An O atom (bonded to 1 In and 2 Ga; 3.91 Å from the defect) at interstitial H (charge -1; as a hydroxyl; nearest metals Zn at 2.5 Å, In at 2.6 Å, Zn at 2.6 Å, In at 3.0 Å and Zn at 3.0 Å) in a-InGaZnO₄ (low density, 4.75 g/cc) was studied in r2SCAN (remark: such values missed their lab check; a learned potential made the glass; it may ionize in a larger cell; metals trap two of the electrons, and in HSE06 such forms are almost never as stable as charge +1), where its ¹⁷O C_Q equals 5.30 MHz and its EFG tensor asymmetry equals 0.25.